Relaxed structures from a DFT study of these cases:
- Mg in place of one N atom in the top plane of the N-terminated ε-TaN(10-11) surface
- Mg in place of one N atom 0.8 Å below the N-terminated ε-TaN(10-11) surface
- Mg in place of one N atom 2.4 Å below the N-terminated ε-TaN(10-11) surface
- Mg in place of one N atom 4.8 Å below the N-terminated ε-TaN(10-11) surface

They can include metastable forms, forms that only their symmetry keeps from distorting, and reference structures, such as a clean host or a free molecule. Many lattices were held, and may come from another functional. Learned potentials proposed many of the starting structures, and made any amorphous part.

A slab (1 Mg, 44 N and 45 Ta atoms), relaxed in rev-vdW-DF2 with the first 33 atoms held:
90
Lattice="9.488 0 0 -3.4012 8.8574 0 0 0 25.2" pbc="T T F"
N 0.359 2.33 5.5
N 5.551 5.282 5.5
N 1.255 8.235 5.5
Ta 6.535 0.306 6.053
Ta 2.239 3.258 6.053
Ta -2.057 6.211 6.053
Ta 0.359 0.523 6.462
N 7.238 2.316 6.462
Ta 5.551 3.475 6.462
N 2.942 5.268 6.462
Ta 1.254 6.428 6.462
N -1.355 8.221 6.462
Ta 3.671 0.74 6.87
Ta -0.625 3.692 6.87
Ta 4.566 6.645 6.87
N 3.864 2.828 7.423
N -0.433 5.78 7.423
N 4.759 8.732 7.423
N 5.551 0.68 7.949
N 1.254 3.633 7.949
N 6.446 6.585 7.949
Ta 7.431 1.608 8.502
Ta 3.134 4.561 8.502
Ta -1.162 7.513 8.502
N 2.942 0.666 8.91
Ta 1.254 1.825 8.91
N -1.355 3.619 8.91
Ta 6.446 4.778 8.91
N 3.837 6.571 8.91
Ta 2.15 7.73 8.91
Ta 4.566 2.043 9.318
Ta 0.27 4.995 9.318
Ta 5.462 7.948 9.318
N -0.429 1.181 9.875
N 4.762 4.13 9.877
N 0.467 7.083 9.88
N 6.445 1.983 10.405
N 2.145 4.93 10.406
N -2.144 7.885 10.403
Ta 4.024 5.862 10.946
Ta 8.329 2.92 10.956
Ta -0.262 8.822 10.952
Ta 6.446 0.178 11.357
N 3.84 1.973 11.373
Ta 2.154 3.127 11.368
N -0.457 4.922 11.379
Ta -2.139 6.081 11.36
N 4.729 7.877 11.355
Ta 0.281 0.4 11.762
Ta 5.465 3.351 11.778
Ta 1.164 6.298 11.781
N 0.47 2.489 12.332
N 5.658 5.438 12.317
N 1.364 8.392 12.326
N 2.162 0.336 12.853
N 7.348 3.299 12.856
N 3.04 6.231 12.852
Ta 4.045 1.267 13.43
Ta -0.259 4.214 13.445
Ta 4.914 7.163 13.384
N 9.035 0.318 13.763
Ta 7.368 1.485 13.796
N 4.744 3.278 13.819
Ta 3.042 4.419 13.825
N 0.439 6.215 13.829
Ta -1.241 7.387 13.814
Ta 1.18 1.678 14.239
Ta 6.356 4.664 14.236
Ta 2.058 7.61 14.229
N 6.522 6.735 14.698
N 5.683 0.848 14.765
N 1.35 3.768 14.791
N 3.085 1.583 15.321
N 3.918 7.504 15.278
N -1.258 4.589 15.371
Ta 5.784 8.489 15.79
Ta 4.982 2.656 15.888
Ta 0.676 5.591 15.914
Ta 8.224 2.696 16.219
Ta 3.898 5.667 16.236
Ta -0.386 8.576 16.225
N 0.449 1.566 16.295
N 5.632 4.655 16.301
N 1.34 7.59 16.279
Ta -2.262 6.149 16.524
Ta 6.402 0.147 16.563
Ta 2.141 3.051 16.607
N 6.569 2.056 17.115
N 2.26 4.97 17.136
Mg 1.069 0.512 18.216

A slab (1 Mg, 44 N and 45 Ta atoms), relaxed in rev-vdW-DF2 with the first 33 atoms held:
90
Lattice="9.488 0 0 -3.4012 8.8574 0 0 0 25.2" pbc="T T F"
N 0.359 2.33 5.5
N 5.551 5.282 5.5
N 1.255 8.235 5.5
Ta 6.535 0.306 6.053
Ta 2.239 3.258 6.053
Ta -2.057 6.211 6.053
Ta 0.359 0.523 6.462
N 7.238 2.316 6.462
Ta 5.551 3.475 6.462
N 2.942 5.268 6.462
Ta 1.254 6.428 6.462
N -1.355 8.221 6.462
Ta 3.671 0.74 6.87
Ta -0.625 3.692 6.87
Ta 4.566 6.645 6.87
N 3.864 2.828 7.423
N -0.433 5.78 7.423
N 4.759 8.732 7.423
N 5.551 0.68 7.949
N 1.254 3.633 7.949
N 6.446 6.585 7.949
Ta 7.431 1.608 8.502
Ta 3.134 4.561 8.502
Ta -1.162 7.513 8.502
N 2.942 0.666 8.91
Ta 1.254 1.825 8.91
N -1.355 3.619 8.91
Ta 6.446 4.778 8.91
N 3.837 6.571 8.91
Ta 2.15 7.73 8.91
Ta 4.566 2.043 9.318
Ta 0.27 4.995 9.318
Ta 5.462 7.948 9.318
N -0.428 1.178 9.88
N 4.761 4.133 9.874
N 0.467 7.082 9.878
N 6.45 1.979 10.4
N 2.148 4.933 10.407
N -2.149 7.884 10.407
Ta -0.269 8.816 10.949
Ta 8.333 2.917 10.951
Ta 4.029 5.871 10.954
Ta 6.453 0.177 11.361
N 3.836 1.967 11.357
Ta 2.151 3.13 11.36
N -0.458 4.928 11.372
Ta -2.147 6.08 11.364
N 4.733 7.877 11.376
Ta 0.27 0.394 11.784
Ta 5.469 3.346 11.756
Ta 1.169 6.302 11.781
N 0.469 2.49 12.329
N 5.654 5.44 12.321
N 1.367 8.39 12.321
N 7.358 3.296 12.847
N 2.144 0.331 12.853
N 3.053 6.24 12.86
Ta 4.027 1.253 13.392
Ta -0.264 4.227 13.431
Ta 4.928 7.164 13.444
N 4.741 3.237 13.739
N 9.032 0.316 13.834
Ta 7.354 1.487 13.81
Ta 3.087 4.426 13.804
N 0.434 6.236 13.814
Ta -1.265 7.381 13.823
Ta 1.157 1.708 14.239
Ta 6.349 4.635 14.218
Ta 2.065 7.604 14.241
N 5.659 0.829 14.739
N 1.378 3.809 14.756
N 6.522 6.716 14.802
N 3.037 1.617 15.29
N -1.262 4.59 15.31
N 3.942 7.486 15.37
Ta 4.914 2.626 15.785
Ta 0.677 5.624 15.885
Ta 5.839 8.557 15.916
Ta 4.011 5.581 16.22
Ta -0.419 8.633 16.224
N 0.432 1.708 16.288
Ta 8.187 2.764 16.265
N 1.326 7.615 16.29
Ta 2.108 3.136 16.544
Ta 6.357 0.182 16.55
Ta -2.151 6.065 16.619
N 6.446 2.127 17.149
N 2.307 5.067 17.061
N -2.056 7.963 17.15
Mg 5.987 3.957 18.145

A slab (1 Mg, 44 N and 45 Ta atoms), relaxed in rev-vdW-DF2 with the first 33 atoms held:
90
Lattice="9.488 0 0 -3.4012 8.8574 0 0 0 25.2" pbc="T T F"
N 0.359 2.33 5.5
N 5.551 5.282 5.5
N 1.255 8.235 5.5
Ta 6.535 0.306 6.053
Ta 2.239 3.258 6.053
Ta -2.057 6.211 6.053
Ta 0.359 0.523 6.462
N 7.238 2.316 6.462
Ta 5.551 3.475 6.462
N 2.942 5.268 6.462
Ta 1.254 6.428 6.462
N -1.355 8.221 6.462
Ta 3.671 0.74 6.87
Ta -0.625 3.692 6.87
Ta 4.566 6.645 6.87
N 3.864 2.828 7.423
N -0.433 5.78 7.423
N 4.759 8.732 7.423
N 5.551 0.68 7.949
N 1.254 3.633 7.949
N 6.446 6.585 7.949
Ta 7.431 1.608 8.502
Ta 3.134 4.561 8.502
Ta -1.162 7.513 8.502
N 2.942 0.666 8.91
Ta 1.254 1.825 8.91
N -1.355 3.619 8.91
Ta 6.446 4.778 8.91
N 3.837 6.571 8.91
Ta 2.15 7.73 8.91
Ta 4.566 2.043 9.318
Ta 0.27 4.995 9.318
Ta 5.462 7.948 9.318
N -0.428 1.178 9.878
N 4.762 4.131 9.878
N 0.466 7.084 9.878
N 6.446 1.986 10.402
N 2.148 4.931 10.406
N -2.149 7.879 10.409
Ta 8.33 2.917 10.95
Ta 4.027 5.864 10.95
Ta -0.265 8.818 10.956
Ta 2.153 3.122 11.349
Ta 6.444 0.182 11.358
N 3.84 1.969 11.373
N -0.459 4.928 11.366
Ta -2.157 6.076 11.379
N 4.728 7.882 11.352
Ta 0.271 0.389 11.776
Ta 5.465 3.354 11.779
Ta 1.165 6.307 11.774
N 0.476 2.479 12.316
N 5.641 5.431 12.322
N 1.367 8.394 12.326
N 2.159 0.308 12.864
N 7.371 3.298 12.853
N 3.039 6.239 12.851
Ta 4.043 1.254 13.432
Ta -0.228 4.206 13.416
Ta 4.915 7.195 13.385
N 9.003 0.335 13.779
Ta 7.316 1.493 13.798
N 4.761 3.282 13.808
Ta 3.06 4.422 13.797
N 0.423 6.232 13.801
Ta -1.298 7.338 13.818
Ta 1.223 1.682 14.224
Ta 6.44 4.669 14.24
Ta 2.062 7.603 14.242
N 5.635 0.84 14.76
N 1.39 3.755 14.755
N 3.064 1.556 15.331
N -1.15 4.452 15.311
N 3.992 7.465 15.406
Mg 5.98 6.765 15.787
Ta 9.022 0.295 15.898
Ta 4.932 2.705 15.878
Ta 0.698 5.575 15.873
Ta 3.738 5.533 16.231
Ta -0.553 8.475 16.22
N 5.648 4.778 16.308
N 1.283 7.6 16.26
Ta 8.126 2.688 16.418
Ta 6.331 0.202 16.558
N 0.618 1.801 16.636
Ta 2.141 3.078 16.578
Ta -1.75 5.612 16.93
N -2.146 7.563 17.133
N 6.39 2.101 17.194
N 2.151 4.957 17.217

A slab (1 Mg, 44 N and 45 Ta atoms), relaxed in rev-vdW-DF2 with the first 33 atoms held:
90
Lattice="9.488 0 0 -3.4012 8.8574 0 0 0 25.2" pbc="T T F"
N 0.359 2.33 5.5
N 5.551 5.282 5.5
N 1.255 8.235 5.5
Ta 6.535 0.306 6.053
Ta 2.239 3.258 6.053
Ta -2.057 6.211 6.053
Ta 0.359 0.523 6.462
N 7.238 2.316 6.462
Ta 5.551 3.475 6.462
N 2.942 5.268 6.462
Ta 1.254 6.428 6.462
N -1.355 8.221 6.462
Ta 3.671 0.74 6.87
Ta -0.625 3.692 6.87
Ta 4.566 6.645 6.87
N 3.864 2.828 7.423
N -0.433 5.78 7.423
N 4.759 8.732 7.423
N 5.551 0.68 7.949
N 1.254 3.633 7.949
N 6.446 6.585 7.949
Ta 7.431 1.608 8.502
Ta 3.134 4.561 8.502
Ta -1.162 7.513 8.502
N 2.942 0.666 8.91
Ta 1.254 1.825 8.91
N -1.355 3.619 8.91
Ta 6.446 4.778 8.91
N 3.837 6.571 8.91
Ta 2.15 7.73 8.91
Ta 4.566 2.043 9.318
Ta 0.27 4.995 9.318
Ta 5.462 7.948 9.318
N -0.425 1.18 9.878
N 4.759 4.129 9.874
N 0.466 7.085 9.876
N 6.45 1.979 10.403
N 2.145 4.938 10.407
N -2.146 7.88 10.41
Ta 4.024 5.868 10.942
Ta 8.337 2.917 10.951
Ta -0.265 8.816 10.959
Ta 6.455 0.175 11.358
N 3.841 1.968 11.372
Ta 2.162 3.133 11.364
N -0.462 4.933 11.37
Ta -2.158 6.08 11.378
N 4.737 7.878 11.355
Ta 0.285 0.395 11.776
Ta 5.466 3.347 11.769
Ta 1.158 6.312 11.78
N 0.482 2.492 12.326
N 5.624 5.419 12.286
N 1.369 8.401 12.323
N 7.365 3.286 12.836
N 2.167 0.298 12.88
N 3.036 6.263 12.851
Ta 4.042 1.267 13.429
Ta -0.255 4.238 13.424
Ta 4.936 7.158 13.39
N 9.065 0.303 13.799
Ta 7.382 1.483 13.808
N 4.755 3.275 13.811
Ta 3.079 4.452 13.797
N 0.399 6.268 13.817
Ta -1.336 7.356 13.883
Ta 1.187 1.7 14.236
Ta 6.394 4.676 14.17
Ta 2.05 7.634 14.237
N 1.394 3.826 14.749
N 5.677 0.857 14.766
N 3.064 1.591 15.32
N -1.225 4.603 15.3
N 3.964 7.545 15.256
Ta 5.826 8.547 15.847
Ta 4.985 2.661 15.865
Ta 0.712 5.627 15.894
Ta 8.229 2.742 16.22
N 5.713 4.644 16.2
Ta 3.998 5.723 16.247
Ta -0.495 8.587 16.247
N 0.486 1.713 16.282
N 1.301 7.627 16.284
Ta 6.435 0.138 16.582
Ta 2.126 3.13 16.551
Ta -2.245 6.042 16.585
N 6.567 2.052 17.097
N 2.295 5.026 17.102
N -2.155 7.946 17.255
Mg 5.414 7.56 18.428

A slab (1 Mg, 44 N and 45 Ta atoms), relaxed in rev-vdW-DF2 with the first 33 atoms held:
90
Lattice="9.488 0 0 -3.4012 8.8574 0 0 0 25.2" pbc="T T F"
N 0.359 2.33 5.5
N 5.551 5.282 5.5
N 1.255 8.235 5.5
Ta 6.535 0.306 6.053
Ta 2.239 3.258 6.053
Ta -2.057 6.211 6.053
Ta 0.359 0.523 6.462
N 7.238 2.316 6.462
Ta 5.551 3.475 6.462
N 2.942 5.268 6.462
Ta 1.254 6.428 6.462
N -1.355 8.221 6.462
Ta 3.671 0.74 6.87
Ta -0.625 3.692 6.87
Ta 4.566 6.645 6.87
N 3.864 2.828 7.423
N -0.433 5.78 7.423
N 4.759 8.732 7.423
N 5.551 0.68 7.949
N 1.254 3.633 7.949
N 6.446 6.585 7.949
Ta 7.431 1.608 8.502
Ta 3.134 4.561 8.502
Ta -1.162 7.513 8.502
N 2.942 0.666 8.91
Ta 1.254 1.825 8.91
N -1.355 3.619 8.91
Ta 6.446 4.778 8.91
N 3.837 6.571 8.91
Ta 2.15 7.73 8.91
Ta 4.566 2.043 9.318
Ta 0.27 4.995 9.318
Ta 5.462 7.948 9.318
N -0.44 1.162 9.893
N 4.752 4.131 9.908
N 0.453 7.099 9.886
N 2.14 5.067 10.346
N 6.451 1.976 10.41
N -2.161 7.881 10.408
Ta 8.331 2.929 10.989
Ta 2.435 3.201 10.969
Ta 4.018 5.889 10.961
Ta -0.302 8.808 10.979
Ta 6.428 0.177 11.385
N 3.91 1.9 11.374
N -0.518 4.946 11.393
Ta -2.197 6.082 11.372
N 4.698 7.857 11.398
Ta 0.239 0.323 11.843
Ta 5.456 3.323 11.807
Ta 1.109 6.3 11.805
N 1.33 8.387 12.349
N 5.604 5.419 12.36
Mg 1.004 2.704 12.755
N 2.093 0.279 12.923
N 7.268 3.304 12.897
N 2.977 6.209 12.877
Ta 3.95 1.241 13.475
Ta -0.54 4.388 13.547
Ta 4.845 7.114 13.482
Ta 2.953 4.393 13.839
N 8.964 0.167 13.899
Ta 7.365 1.466 13.851
N 4.633 3.238 13.851
N 0.4 6.244 13.874
Ta -1.319 7.337 13.888
Ta 6.221 4.62 14.301
Ta 1.984 7.595 14.269
Ta 1.085 1.293 14.655
N 5.62 0.833 14.775
N 1.226 3.674 14.781
N 6.454 6.679 14.863
N 3.826 7.445 15.352
N 3.034 1.527 15.467
N -1.378 4.514 15.476
Ta 4.865 2.604 15.954
Ta 0.575 5.583 15.952
Ta 5.701 8.429 16.073
Ta 8.117 2.61 16.311
Ta 3.757 5.616 16.281
N 1.258 7.57 16.348
N 5.487 4.592 16.355
Ta -0.547 8.491 16.367
Ta 6.286 0.107 16.599
N 0.385 1.653 16.65
Ta 1.983 3.075 16.63
Ta 7.139 5.962 16.666
N 6.428 2.005 17.183
N 2.095 4.966 17.199
N -2.205 7.836 17.29

A slab (1 Mg, 44 N and 45 Ta atoms), relaxed in rev-vdW-DF2 with the first 33 atoms held:
90
Lattice="9.488 0 0 -3.4012 8.8574 0 0 0 25.2" pbc="T T F"
N 0.359 2.33 5.5
N 5.551 5.282 5.5
N 1.255 8.235 5.5
Ta 6.535 0.306 6.053
Ta 2.239 3.258 6.053
Ta -2.057 6.211 6.053
Ta 0.359 0.523 6.462
N 7.238 2.316 6.462
Ta 5.551 3.475 6.462
N 2.942 5.268 6.462
Ta 1.254 6.428 6.462
N -1.355 8.221 6.462
Ta 3.671 0.74 6.87
Ta -0.625 3.692 6.87
Ta 4.566 6.645 6.87
N 3.864 2.828 7.423
N -0.433 5.78 7.423
N 4.759 8.732 7.423
N 5.551 0.68 7.949
N 1.254 3.633 7.949
N 6.446 6.585 7.949
Ta 7.431 1.608 8.502
Ta 3.134 4.561 8.502
Ta -1.162 7.513 8.502
N 2.942 0.666 8.91
Ta 1.254 1.825 8.91
N -1.355 3.619 8.91
Ta 6.446 4.778 8.91
N 3.837 6.571 8.91
Ta 2.15 7.73 8.91
Ta 4.566 2.043 9.318
Ta 0.27 4.995 9.318
Ta 5.462 7.948 9.318
N -0.445 1.158 9.849
N 4.767 4.139 9.872
N 0.471 7.081 9.878
N 6.448 1.988 10.405
N 2.155 4.904 10.423
N -2.142 7.89 10.392
Ta 8.358 2.908 10.947
Ta -0.261 8.839 10.942
Ta 4.023 5.865 10.961
N 3.82 2.021 11.344
Ta 6.448 0.186 11.364
Ta 2.098 3.111 11.392
N -0.435 4.914 11.37
Ta -2.126 6.09 11.358
N 4.726 7.871 11.362
Ta 0.277 0.393 11.759
Ta 5.479 3.365 11.768
Ta 1.169 6.315 11.785
N 5.668 5.451 12.315
N 1.36 8.413 12.328
N 2.137 0.431 12.757
N 7.39 3.311 12.829
N 3.029 6.251 12.874
Ta 4.058 1.313 13.399
Ta -0.268 4.276 13.428
Ta 4.914 7.178 13.415
N 9.083 0.28 13.783
Ta 7.43 1.494 13.799
N 4.766 3.279 13.808
Ta 3.022 4.413 13.816
N 0.392 6.311 13.812
Ta -1.279 7.484 13.762
Mg 1.151 1.791 14.112
Ta 6.364 4.656 14.211
Ta 2.03 7.66 14.263
N 6.57 6.738 14.748
N 5.688 0.89 14.774
N 1.29 3.878 14.782
N 3.939 7.541 15.272
N -1.232 4.581 15.357
Ta 5.027 2.627 15.875
Ta 0.67 5.654 15.853
Ta 5.937 8.516 15.88
Ta 2.769 0.271 16.176
N 0.733 1.546 16.223
Ta 8.398 2.648 16.154
Ta 3.908 5.72 16.222
N 5.621 4.615 16.288
N 1.286 7.774 16.4
Ta 2.108 3.152 16.527
Ta 6.525 0.165 16.566
Ta -2.248 5.974 16.56
N 3.582 1.894 17.128
N 6.739 2.054 17.083
N 2.26 5.058 17.147
N -1.995 7.919 17.266
Ta -0.118 7.304 17.882
